Relaxed structures from a DFT study of Re on Ga's site in GaP (F-43m)

They can include metastable forms and reference structures, such as a clean host or a free molecule. Learned potentials proposed many of the starting structures, and made any amorphous part.

A periodic cell (Ga127P128Re, charge +1, net moment 1 μB), relaxed in DD-r2SCAN (10.7% exact exchange):
256
Lattice="-10.8878 10.8878 10.8878 10.8878 -10.8878 10.8878 10.8878 10.8878 -10.8878" pbc="T T T"
Ga 10.865 8.154 -8.153
Ga 8.154 10.865 -8.153
P 6.802 6.802 -6.803
P 12.249 6.81 -6.805
P 9.524 9.525 -6.795
P 6.81 12.25 -6.806
Ga 5.44 5.441 -5.441
Ga 10.882 5.444 -5.442
Ga 8.158 8.159 -5.435
Ga 5.444 10.882 -5.442
P 6.801 4.081 -4.081
P 12.248 4.085 -4.085
P 4.08 6.802 -4.081
P 9.525 6.803 -4.079
P 6.803 9.525 -4.079
P 4.085 12.249 -4.085
Ga 10.886 2.723 -2.723
Ga 16.322 2.729 -2.728
Ga 8.163 5.44 -2.719
Ga 13.607 5.446 -2.722
Ga 5.44 8.163 -2.719
Ga 10.886 8.165 -2.718
Ga 2.723 10.887 -2.723
Ga 8.164 10.886 -2.718
Ga 5.446 13.607 -2.722
Ga 2.728 16.323 -2.728
P 6.808 1.361 -1.362
P 12.247 1.362 -1.362
P 4.072 4.072 -1.365
P 9.527 4.083 -1.361
P 14.968 4.083 -1.361
P 1.36 6.808 -1.362
P 6.799 6.799 -1.36
P 12.248 6.805 -1.36
P 4.082 9.527 -1.361
P 9.524 9.525 -1.359
P 1.361 12.248 -1.362
P 6.804 12.249 -1.36
P 4.083 14.969 -1.361
Re -0.001 0 0
Ga 5.455 0 0
Ga 10.887 0 0
Ga 16.319 0 0
Ga 2.733 2.734 0.034
Ga 8.168 2.722 0.001
Ga 13.606 2.722 -0.001
Ga 5.439 5.44 0.005
Ga 10.887 5.443 0
Ga -0.001 5.456 0
Ga 2.722 8.169 0.001
Ga 8.162 8.163 0.001
Ga -0.001 10.888 0
Ga 5.443 10.888 0
Ga 2.722 13.607 -0.001
Ga -0.001 16.32 0
P 1.321 -1.322 1.334
P -1.323 1.322 1.334
P 6.808 -1.361 1.362
P 12.247 -1.362 1.362
P 17.682 -1.36 1.363
P 4.093 1.36 1.363
P 9.527 1.362 1.362
P 14.967 1.361 1.362
P 1.36 4.093 1.363
P 6.806 4.083 1.361
P 12.248 4.083 1.361
P -1.361 6.808 1.362
P 4.083 6.807 1.361
P 9.526 6.805 1.36
P 1.361 9.528 1.362
P 6.804 9.527 1.36
P -1.362 12.248 1.362
P 4.082 12.248 1.361
P 1.36 14.967 1.362
P -1.361 17.682 1.363
Ga 5.445 -2.716 2.722
Ga 10.886 -2.723 2.723
Ga 16.322 -2.729 2.729
Ga 2.733 0.023 2.735
Ga 8.169 0.002 2.724
Ga 13.606 -0.002 2.724
Ga 0.022 2.734 2.735
Ga 5.452 2.729 2.729
Ga 10.888 2.723 2.723
Ga 16.33 2.716 2.722
Ga -2.717 5.446 2.722
Ga 8.168 5.446 2.722
Ga 13.612 5.44 2.719
Ga 2.728 5.453 2.729
Ga 0.001 8.169 2.724
Ga 5.446 8.168 2.723
Ga 10.889 8.165 2.718
Ga -2.724 10.887 2.723
Ga 2.723 10.889 2.723
Ga 8.164 10.889 2.718
Ga -0.002 13.606 2.724
Ga 5.44 13.612 2.719
Ga -2.729 16.323 2.729
Ga 2.716 16.33 2.722
P 6.801 -4.081 4.081
P 12.248 -4.086 4.085
P 4.077 -1.362 4.082
P 9.527 -1.361 4.083
P 14.968 -1.362 4.085
P 1.362 1.363 4.093
P 6.806 1.362 4.085
P 12.248 1.361 4.083
P -1.362 4.078 4.082
P 4.085 4.085 4.085
P 9.526 4.085 4.085
P 14.973 4.081 4.081
P -4.081 6.802 4.081
P 1.361 6.807 4.085
P 6.806 6.806 4.083
P 12.25 6.803 4.079
P -1.362 9.527 4.083
P 4.085 9.527 4.085
P 9.527 9.527 4.078
P -4.086 12.249 4.085
P 1.36 12.248 4.083
P 6.803 12.25 4.079
P -1.362 14.969 4.085
P 4.08 14.974 4.081
Ga 5.44 -5.441 5.442
Ga 10.882 -5.444 5.443
Ga 8.163 -2.719 5.442
Ga 13.607 -2.724 5.446
Ga 5.443 0.006 5.445
Ga 10.887 0 5.444
Ga 8.168 2.724 5.447
Ga 13.611 2.719 5.442
Ga -5.441 5.441 5.442
Ga 0.005 5.443 5.445
Ga 5.447 5.447 5.447
Ga 10.893 5.444 5.443
Ga -2.72 8.164 5.442
Ga 2.723 8.168 5.447
Ga 8.168 8.168 5.438
Ga -0.001 10.888 5.444
Ga 5.444 10.893 5.443
Ga -2.725 13.607 5.446
Ga 2.719 13.612 5.442
Ga 2.719 -2.719 5.45
Ga -0.001 0 5.454
Ga -2.72 2.719 5.45
Ga 2.729 2.729 5.453
P 6.802 -6.803 6.803
P 4.081 -4.082 6.805
P 9.526 -4.081 6.803
P 1.36 -1.36 6.81
P 6.802 -1.361 6.803
P 12.248 -1.36 6.805
P -1.361 1.36 6.81
P 4.084 1.363 6.809
P 9.526 1.36 6.805
P -4.082 4.082 6.805
P 1.362 4.084 6.809
P 6.806 4.086 6.807
P 12.249 4.081 6.803
P -6.803 6.802 6.803
P -1.361 6.802 6.803
P 4.085 6.807 6.807
P 9.525 6.81 6.806
P -4.081 9.526 6.803
P 1.36 9.527 6.805
P 6.81 9.526 6.806
P -1.361 12.249 6.805
P 4.08 12.249 6.803
Ga 10.865 -8.154 8.153
Ga 8.158 -5.435 8.16
Ga 13.604 -5.442 8.166
Ga 5.441 -2.72 8.166
Ga 10.886 -2.719 8.164
Ga 2.722 0.002 8.17
Ga 8.164 0.001 8.165
Ga 0.001 2.723 8.17
Ga 5.447 2.724 8.169
Ga 10.889 2.719 8.164
Ga -2.72 5.442 8.166
Ga 2.724 5.447 8.169
Ga 8.171 5.442 8.166
Ga -5.436 8.159 8.16
Ga 0 8.165 8.165
Ga 5.442 8.171 8.166
Ga 10.91 8.154 8.153
Ga -8.155 10.865 8.153
Ga -2.719 10.886 8.164
Ga 2.718 10.889 8.165
Ga 8.154 10.911 8.153
Ga -5.443 13.604 8.166
P 9.527 -6.795 9.525
P 6.804 -4.081 9.527
P 4.083 -1.361 9.528
P 9.525 -1.36 9.526
P 1.362 1.363 9.529
P 6.805 1.36 9.527
P -1.361 4.083 9.528
P 4.088 4.089 9.528
P 9.527 4.08 9.526
P -4.081 6.804 9.527
P 1.36 6.805 9.527
P 6.815 6.815 9.523
P 12.247 6.795 9.525
P -6.795 9.528 9.525
P -1.361 9.526 9.526
P 4.079 9.527 9.526
P 6.794 12.248 9.525
P 9.565 9.566 9.554
Ga 8.153 -8.154 10.854
Ga 5.448 -5.448 10.883
Ga 2.724 -2.725 10.887
Ga 8.165 -2.719 10.887
Ga -0.001 0 10.888
Ga 5.444 0 10.888
Ga -2.726 2.725 10.887
Ga 2.724 2.725 10.889
Ga 8.165 2.719 10.889
Ga -5.449 5.448 10.883
Ga -0.001 5.444 10.888
Ga 5.448 5.448 10.893
Ga -8.155 8.154 10.854
Ga -2.719 8.166 10.887
Ga 2.718 8.166 10.889
Ga 8.153 8.154 10.922
P 4.088 -4.089 12.248
P 1.362 -1.363 12.247
P 6.805 -1.361 12.249
P -1.363 1.363 12.247
P 4.083 1.361 12.248
P -4.089 4.089 12.248
P 1.36 4.083 12.248
P 6.804 4.081 12.249
P -1.361 6.805 12.249
P 4.08 6.804 12.249
P 6.815 -6.815 12.253
P -6.816 6.815 12.253
Ga 5.447 -2.724 13.607
Ga 2.722 -0.002 13.606
Ga -0.002 2.723 13.606
Ga 5.441 2.72 13.61
Ga -2.725 5.447 13.607
Ga 2.719 5.442 13.61
P 4.084 -1.363 14.967
P 1.36 1.36 14.966
P -1.363 4.084 14.967
P 4.081 4.082 14.971
Ga 2.729 -2.729 16.323
Ga -0.001 0 16.322
Ga 5.443 -0.006 16.331
Ga -2.73 2.729 16.323
Ga 2.719 2.719 16.326
P 1.362 -1.363 17.683
P -1.363 1.363 17.683
P 4.077 1.362 17.694
P 1.361 4.078 17.693
P 1.321 1.322 20.442

A periodic cell (Ga127P128Re), relaxed in DD-r2SCAN (10.7% exact exchange):
256
Lattice="-10.8878 10.8878 10.8878 10.8878 -10.8878 10.8878 10.8878 10.8878 -10.8878" pbc="T T T"
Ga 10.881 8.168 -8.168
Ga 8.167 10.882 -8.168
P 6.804 6.805 -6.804
P 12.248 6.808 -6.808
P 9.525 9.526 -6.802
P 6.808 12.249 -6.808
Ga 5.443 5.444 -5.443
Ga 10.886 5.446 -5.446
Ga 8.165 8.165 -5.443
Ga 5.445 10.886 -5.446
P 6.803 4.082 -4.082
P 12.248 4.085 -4.084
P 4.082 6.804 -4.082
P 9.526 6.804 -4.082
P 6.804 9.526 -4.082
P 4.084 12.248 -4.084
Ga 5.443 2.721 -2.721
Ga 10.887 2.723 -2.722
Ga 16.33 2.723 -2.722
Ga 2.72 5.443 -2.721
Ga 8.165 5.443 -2.721
Ga 13.609 5.445 -2.722
Ga 5.442 8.165 -2.721
Ga 10.887 8.166 -2.722
Ga 2.722 10.888 -2.722
Ga 8.165 10.888 -2.722
Ga 5.444 13.609 -2.722
Ga 2.722 16.331 -2.722
P 6.805 1.361 -1.36
P 12.248 1.361 -1.361
P 17.689 1.362 -1.362
P 4.079 4.079 -1.361
P 9.526 4.083 -1.361
P 14.969 4.083 -1.361
P 1.36 6.805 -1.36
P 6.803 6.803 -1.36
P 12.248 6.805 -1.361
P 4.082 9.527 -1.361
P 9.526 9.526 -1.361
P 1.361 12.249 -1.361
P 6.804 12.249 -1.361
P 4.083 14.97 -1.361
P 1.361 17.69 -1.362
P 1.323 1.323 -1.323
Re -0.001 0 0
Ga 5.443 0 0
Ga 10.887 0 0
Ga 16.332 0 0
Ga 2.719 2.72 0.006
Ga 8.165 2.722 0
Ga 13.609 2.722 0
Ga -0.001 5.444 0
Ga 5.441 5.442 0.002
Ga 10.887 5.444 0
Ga 2.721 8.166 0
Ga 8.165 8.165 0
Ga -0.001 10.888 0
Ga 5.443 10.888 0
Ga 2.721 13.61 0
Ga -0.001 16.332 0
P 1.323 -1.323 1.324
P -1.324 1.323 1.324
P 6.805 -1.361 1.361
P 12.248 -1.361 1.362
P 17.689 -1.362 1.362
P 4.085 1.362 1.362
P 9.526 1.361 1.362
P 14.97 1.361 1.361
P 1.361 4.086 1.362
P 6.805 4.083 1.362
P 12.248 4.083 1.361
P -1.361 6.805 1.361
P 4.083 6.806 1.362
P 9.526 6.805 1.361
P 1.361 9.527 1.362
P 6.805 9.527 1.361
P -1.362 12.249 1.362
P 4.082 12.249 1.361
P 1.36 14.971 1.361
P -1.363 17.69 1.362
Ga 5.443 -2.721 2.721
Ga 10.887 -2.723 2.723
Ga 16.33 -2.723 2.723
Ga 2.719 0.006 2.72
Ga 8.165 0 2.722
Ga 13.609 0 2.722
Ga 0.005 2.72 2.72
Ga 5.444 2.723 2.723
Ga 10.887 2.723 2.723
Ga 16.332 2.721 2.721
Ga -2.721 5.444 2.721
Ga 2.722 5.445 2.723
Ga 8.166 5.445 2.723
Ga 13.61 5.443 2.722
Ga 0 8.166 2.722
Ga 5.444 8.166 2.723
Ga 10.887 8.166 2.722
Ga -2.723 10.888 2.723
Ga 2.722 10.888 2.723
Ga 8.165 10.888 2.722
Ga -0.001 13.61 2.722
Ga 5.442 13.61 2.722
Ga -2.723 16.331 2.723
Ga 2.72 16.332 2.721
P 6.803 -4.082 4.082
P 12.248 -4.085 4.085
P 4.079 -1.361 4.08
P 9.526 -1.361 4.083
P 14.969 -1.362 4.084
P 1.361 1.362 4.086
P 6.805 1.362 4.084
P 12.248 1.361 4.083
P -1.362 4.079 4.08
P 4.083 4.083 4.084
P 9.527 4.085 4.085
P 14.971 4.082 4.082
P -4.083 6.804 4.082
P 1.361 6.806 4.084
P 6.805 6.806 4.084
P 12.249 6.804 4.082
P -1.361 9.527 4.083
P 4.084 9.527 4.085
P 9.527 9.527 4.083
P -4.085 12.249 4.085
P 1.36 12.249 4.083
P 6.804 12.25 4.082
P -1.362 14.97 4.084
P 4.082 14.972 4.082
Ga 5.443 -5.444 5.444
Ga 10.886 -5.446 5.446
Ga 2.72 -2.721 5.444
Ga 8.165 -2.721 5.443
Ga 13.609 -2.723 5.445
Ga -0.001 0 5.444
Ga 5.441 0.002 5.442
Ga 10.887 0 5.444
Ga -2.721 2.721 5.444
Ga 2.722 2.723 5.445
Ga 8.166 2.723 5.445
Ga 13.61 2.721 5.443
Ga -5.444 5.444 5.444
Ga 0.001 5.442 5.442
Ga 5.444 5.444 5.444
Ga 10.889 5.446 5.446
Ga -2.722 8.165 5.443
Ga 2.722 8.166 5.445
Ga 8.166 8.167 5.445
Ga -5.446 10.886 5.446
Ga -0.001 10.888 5.444
Ga 5.445 10.889 5.446
Ga -2.723 13.609 5.445
Ga 2.721 13.61 5.443
P 6.804 -6.805 6.805
P 12.248 -6.808 6.809
P 4.082 -4.082 6.804
P 9.526 -4.082 6.805
P 1.36 -1.361 6.805
P 6.803 -1.361 6.803
P 12.248 -1.361 6.805
P -1.361 1.361 6.805
P 4.083 1.362 6.806
P 9.526 1.361 6.805
P -4.083 4.082 6.804
P 1.361 4.083 6.806
P 6.805 4.084 6.806
P 12.249 4.082 6.805
P -6.805 6.805 6.805
P -1.361 6.803 6.803
P 4.084 6.806 6.806
P 9.526 6.808 6.809
P -4.083 9.526 6.805
P 1.36 9.527 6.805
P 6.808 9.527 6.809
P -6.809 12.249 6.809
P -1.361 12.249 6.805
P 4.082 12.25 6.805
Ga 10.881 -8.168 8.168
Ga 8.165 -5.443 8.165
Ga 5.442 -2.721 8.166
Ga 10.887 -2.722 8.166
Ga 2.721 0 8.166
Ga 8.165 0 8.165
Ga 0 2.722 8.166
Ga 5.444 2.723 8.167
Ga 10.887 2.722 8.166
Ga -2.722 5.443 8.166
Ga 2.722 5.445 8.167
Ga 8.166 5.444 8.167
Ga -5.444 8.165 8.165
Ga -0.001 8.165 8.165
Ga 5.444 8.167 8.167
Ga 10.893 8.168 8.168
Ga -8.168 10.882 8.168
Ga -2.723 10.888 8.166
Ga 2.721 10.888 8.166
Ga 8.167 10.894 8.168
P 9.525 -6.802 9.526
P 6.804 -4.082 9.526
P 4.082 -1.361 9.527
P 9.526 -1.361 9.527
P 1.361 1.361 9.527
P 6.805 1.361 9.527
P -1.361 4.083 9.527
P 4.084 4.085 9.527
P 9.527 4.083 9.527
P -4.083 6.804 9.526
P 1.36 6.805 9.527
P 6.808 6.808 9.527
P -6.803 9.526 9.526
P -1.362 9.526 9.527
P 4.082 9.527 9.527
P 9.564 9.565 9.565
Ga 8.167 -8.168 10.882
Ga 5.445 -5.446 10.886
Ga 2.722 -2.723 10.888
Ga 8.165 -2.722 10.888
Ga -0.001 0 10.888
Ga 5.443 0 10.888
Ga -2.723 2.723 10.888
Ga 2.722 2.723 10.888
Ga 8.165 2.722 10.888
Ga -5.446 5.446 10.886
Ga -0.001 5.444 10.888
Ga 5.445 5.446 10.89
Ga -8.168 8.168 10.882
Ga -2.723 8.166 10.888
Ga 2.721 8.166 10.888
Ga 8.167 8.168 10.894
P 6.808 -6.808 12.249
P 4.084 -4.085 12.249
P 1.361 -1.361 12.249
P 6.804 -1.361 12.249
P -1.362 1.361 12.249
P 4.082 1.361 12.249
P -4.085 4.085 12.249
P 1.36 4.083 12.249
P 6.804 4.082 12.25
P -6.809 6.808 12.249
P -1.361 6.805 12.249
P 4.082 6.804 12.25
Ga 5.444 -2.722 13.61
Ga 2.721 0 13.61
Ga -0.001 2.722 13.61
Ga 5.442 2.721 13.611
Ga -2.723 5.445 13.61
Ga 2.721 5.443 13.611
P 4.083 -1.362 14.97
P 1.36 1.361 14.971
P -1.362 4.083 14.97
P 4.082 4.082 14.972
Ga 2.722 -2.723 16.331
Ga -0.001 0 16.332
Ga -2.723 2.723 16.331
Ga 2.72 2.721 16.332
P 1.361 -1.362 17.69
P -1.363 1.362 17.69

A periodic cell (Ga127P128Re, charge -1, net moment 1 μB), relaxed in DD-r2SCAN (10.7% exact exchange):
256
Lattice="-10.8878 10.8878 10.8878 10.8878 -10.8878 10.8878 10.8878 10.8878 -10.8878" pbc="T T T"
P 12.156 9.574 -9.574
P 9.573 12.157 -9.573
Ga 10.898 8.173 -8.173
Ga 8.172 10.899 -8.172
P 6.807 6.807 -6.807
P 12.248 6.797 -6.797
P 9.524 9.524 -6.808
P 6.796 12.249 -6.796
Ga 10.885 10.886 -5.456
Ga 5.447 5.448 -5.448
Ga 10.892 5.44 -5.44
Ga 8.171 8.171 -5.448
Ga 13.609 8.162 -5.446
Ga 5.439 10.892 -5.44
Ga 8.161 13.609 -5.446
P 6.809 4.086 -4.086
P 12.249 4.077 -4.077
P 4.086 6.81 -4.086
P 9.528 6.805 -4.083
P 6.804 9.529 -4.083
P 4.077 12.25 -4.077
Ga 5.446 2.727 -2.726
Ga 10.888 2.719 -2.718
Ga 16.339 2.715 -2.715
Ga 2.726 5.447 -2.726
Ga 8.169 5.446 -2.723
Ga 13.612 5.442 -2.72
Ga 5.446 8.169 -2.723
Ga 10.89 8.167 -2.725
Ga 2.718 10.889 -2.718
Ga 8.166 10.89 -2.725
Ga 5.441 13.612 -2.72
Ga 2.714 16.34 -2.715
P 1.396 1.395 -1.396
P 6.803 1.362 -1.362
P 12.25 1.359 -1.359
P 17.698 1.36 -1.36
P 4.1 4.1 -1.366
P 9.526 4.082 -1.36
P 14.972 4.081 -1.36
P 1.361 6.803 -1.361
P 6.812 6.812 -1.361
P 12.249 6.805 -1.361
P 4.082 9.527 -1.36
P 9.529 9.529 -1.362
P 6.804 12.249 -1.361
P 1.358 12.25 -1.359
P 4.08 14.973 -1.36
P 1.359 17.699 -1.36
Re 0.059 0.06 -0.06
Ga 5.433 0.002 -0.002
Ga 10.886 0 0
Ga 16.343 -0.002 0.003
Ga 2.735 2.736 -0.01
Ga 8.162 2.722 0
Ga 13.613 2.721 0.003
Ga 19.081 2.692 0.019
Ga 0.002 5.434 -0.002
Ga 10.888 5.444 0.001
Ga 16.338 5.435 0.004
Ga 5.453 5.453 -0.002
Ga 2.722 8.163 0
Ga 8.17 8.17 0.001
Ga -0.001 10.887 0
Ga 5.443 10.888 0.001
Ga 2.72 13.613 0.003
Ga -0.003 16.344 0.003
Ga 5.434 16.339 0.004
Ga 2.691 19.082 0.019
P 6.799 -1.36 1.36
P 12.249 -1.359 1.359
P 17.696 -1.364 1.364
P 4.076 1.361 1.359
P 9.525 1.361 1.362
P 14.974 1.361 1.361
P 1.36 4.076 1.359
P 6.804 4.084 1.363
P 12.248 4.083 1.362
P 17.701 4.072 1.36
P -1.36 6.8 1.36
P 4.083 6.804 1.363
P 9.527 6.806 1.363
P 1.361 9.525 1.362
P 6.805 9.527 1.363
P 4.082 12.249 1.362
P -1.359 12.25 1.359
P 1.36 14.974 1.361
P -1.364 17.697 1.364
P 4.071 17.701 1.36
Ga 5.436 -2.722 2.722
Ga 10.887 -2.718 2.718
Ga 16.336 -2.717 2.717
Ga 2.691 -0.018 2.695
Ga 8.161 -0.001 2.721
Ga 13.612 0.002 2.721
Ga -0.019 2.692 2.695
Ga 5.435 2.716 2.717
Ga 10.886 2.723 2.724
Ga 16.334 2.721 2.727
Ga -2.722 5.437 2.722
Ga 2.715 5.435 2.717
Ga 8.164 5.443 2.724
Ga 13.608 5.445 2.725
Ga -0.002 8.161 2.721
Ga 5.443 8.165 2.724
Ga 10.886 8.167 2.727
Ga -2.718 10.887 2.718
Ga 2.723 10.886 2.724
Ga 8.166 10.887 2.727
Ga 0.002 13.613 2.721
Ga 5.444 13.608 2.725
Ga -2.717 16.337 2.717
Ga 2.721 16.334 2.726
P 6.802 -4.082 4.083
P 12.249 -4.076 4.076
P 4.071 -1.36 4.075
P 9.524 -1.36 4.082
P 14.971 -1.359 4.083
P 1.359 1.36 4.077
P 6.801 1.36 4.082
P 12.248 1.361 4.084
P -1.361 4.072 4.075
P 4.08 4.081 4.082
P 9.527 4.085 4.087
P 14.969 4.084 4.084
P -4.083 6.802 4.083
P 1.36 6.802 4.082
P 6.805 6.805 4.086
P 12.248 6.806 4.086
P -1.361 9.525 4.082
P 4.085 9.527 4.087
P 9.527 9.528 4.088
P -4.076 12.249 4.076
P 1.361 12.249 4.083
P 6.805 12.248 4.086
P -1.36 14.971 4.083
P 4.083 14.97 4.084
Ga 5.446 -5.447 5.447
Ga 10.889 -5.435 5.435
Ga 8.164 -2.723 5.445
Ga 13.611 -2.718 5.442
Ga 5.434 -0.004 5.437
Ga 10.886 0 5.444
Ga 2.714 2.715 5.436
Ga 8.162 2.721 5.443
Ga 13.607 2.725 5.447
Ga -5.447 5.446 5.447
Ga -0.004 5.435 5.437
Ga 5.44 5.441 5.442
Ga -2.724 8.164 5.445
Ga 2.72 8.163 5.443
Ga -5.435 10.89 5.435
Ga 0 10.887 5.444
Ga -2.719 13.611 5.442
Ga 2.724 13.608 5.446
Ga 10.884 5.451 5.453
Ga 8.165 8.166 5.451
Ga 5.45 10.884 5.453
P 6.806 -6.807 6.807
P 12.253 -6.788 6.788
P 4.083 -4.084 6.806
P 9.525 -4.084 6.805
P 1.36 -1.361 6.802
P 6.8 -1.361 6.803
P 12.247 -1.361 6.806
P -1.361 1.361 6.802
P 4.08 1.36 6.803
P 9.525 1.361 6.805
P -4.085 4.084 6.806
P 1.36 4.081 6.803
P 6.803 4.082 6.804
P 12.247 4.085 6.807
P -6.808 6.807 6.807
P -1.361 6.801 6.803
P 4.081 6.804 6.804
P 9.527 6.814 6.816
P -4.084 9.525 6.804
P 1.361 9.526 6.805
P 6.813 9.528 6.816
P -1.361 12.248 6.806
P 4.085 12.248 6.807
P -6.788 12.254 6.787
Ga 10.898 -8.152 8.152
Ga 8.171 -5.452 8.172
Ga 5.444 -2.725 8.168
Ga 10.887 -2.725 8.166
Ga 2.72 -0.002 8.163
Ga 8.163 -0.001 8.165
Ga -0.003 2.721 8.163
Ga 5.441 2.72 8.164
Ga 10.885 2.725 8.168
Ga -2.726 5.445 8.168
Ga 2.719 5.442 8.164
Ga 8.161 5.447 8.167
Ga -5.453 8.171 8.172
Ga -0.002 8.164 8.165
Ga 5.446 8.162 8.167
Ga 10.869 8.194 8.196
Ga -8.152 10.898 8.152
Ga -2.725 10.888 8.166
Ga 2.725 10.885 8.167
Ga 8.193 10.869 8.196
P 9.529 -6.812 9.527
P 6.805 -4.086 9.528
P 4.082 -1.362 9.527
P 9.525 -1.362 9.527
P 1.358 1.359 9.526
P 6.804 1.361 9.527
P -1.363 4.083 9.527
P 4.077 4.077 9.526
P 9.526 4.087 9.528
P -4.087 6.806 9.528
P 1.36 6.805 9.527
P 6.796 6.797 9.527
P -6.812 9.529 9.527
P -1.363 9.526 9.527
P 4.086 9.527 9.527
P 9.573 9.574 9.619
Ga 2.723 -2.724 10.889
Ga 8.166 -2.727 10.889
Ga -0.001 0 10.889
Ga 5.444 -0.001 10.888
Ga -2.724 2.723 10.889
Ga 2.718 2.719 10.887
Ga 8.166 2.725 10.886
Ga -0.002 5.444 10.888
Ga 5.44 5.44 10.884
Ga -2.727 8.167 10.889
Ga 2.724 8.167 10.886
Ga 8.172 8.173 10.877
P 4.085 -4.087 12.249
P 6.805 -1.363 12.248
P 4.082 1.36 12.249
P -4.087 4.085 12.249
P 1.359 4.082 12.249
P 6.804 4.083 12.247
P -1.363 6.806 12.249
P 4.083 6.805 12.247
P 1.361 -1.362 12.25
P -1.362 1.361 12.251
Ga 5.443 -2.724 13.611
Ga 2.722 0 13.613
Ga -0.001 2.722 13.613
Ga 5.446 2.723 13.606
Ga -2.724 5.443 13.611
Ga 2.723 5.446 13.606
P 4.083 -1.363 14.972
P 1.361 1.362 14.973
P -1.363 4.084 14.972
P 4.086 4.086 14.966
Ga 2.715 -2.716 16.34
Ga 0.002 0.002 16.342
Ga -2.717 2.716 16.34
Ga 2.726 2.727 16.329
P 1.36 -1.359 17.7
P -1.359 1.361 17.7
